First-principles data

Q: What does r²SCAN give for a Ga atom (bonded to 6 O; 3.05 Å from the defect) at interstitial H (charge -1; as H on metal; nearest metals In at 1.8 Å, In at 1.8 Å, Ga at 2.7 Å, Ga at 3.1 Å and In at 3.2 Å) in amorphous InGaZnO4 (a-InGaZnO4) (remark: such values missed their lab check; a learned potential made the glass; usually not the lowest form at this charge)?
A: The C_Q(⁷¹Ga) is -17.8 MHz and the EFG tensor asymmetry is 0.86.